Simulation summary

monoclinic HfO2 (P21/c), Ti on Hf's site next to interstitial N, charge -1, on the O site with 3 Hf at 2.04 to 2.14 Å, atom: N with 1 O at 1.46 Å, 1 Ti at 1.98 Å and 2 Hf at 2.17 to 2.22 Å, part of the defect; r²SCAN ΔSCF (remark: such values missed their lab check); N 1s XPS chemical shift vs. N on the O site (q = -1) 2.30 eV; initial-state contribution to the N 1s core-level shift relative to substitutional N on the O site in charge state -1 2.18 eV; final-state component of the N 1s CLS (vs. N_O with q = -1) 0.12 eV